Simulation summary

compound, space group, method, mean electron mass [electron masses]
Ag2S4SiSr, "I222, no. 23", optB88-vdW, 0.25
Ag3NaS4Sr2, "Cm, no. 8", DFT-PBEsol, 0.18